1. HfCp2Cl2 adsorbed on bare Mo(110), molecular adsorption, coverage 0.89 nm⁻²: rev-vdW-DF2 (remark: at best metastable, as a reacted form is lower in r2SCAN+rVV10) shortest Cl-Mo bond length between adsorbate and surface 2.51 angstrom
2. SiCl3 adsorbed on Si-terminated Mo5Si3(110): rev-vdW-DF2 (remark: some starts fell apart, so it may be short-lived) minimum adsorbate–surface Cl–Mo distance 2.64 angstrom, minimum adsorbate–surface Si–Mo distance 2.47 angstrom, r_max(Cl–Si), adsorbate-internal bonds 2.18 angstrom